Formula, Space group, Functional, Result
Heusler Zr2TiAl, -, DFT-r2SCAN, wavelength (dip in reflectance) 630 nm; reflectance (dip in reflectance) 49 %
RbBiCoCl6, C2, r2SCAN+U+rVV10 shifted to the HSE06 gap, refractive index at 589 nm (along c) 1.81; refractive index at 589 nm (along a) 1.87; refractive index at 589 nm (along b) 1.88
Sc6Ge5, #72, DFT-r2SCAN, mean interband ε2 from 800 to 2500 nm 28
CaMg2Br6, #12, r2SCAN+rVV10, quadrupole coupling size (Mg) 1.19 MHz; highest NQR line (Mg) 0.340 MHz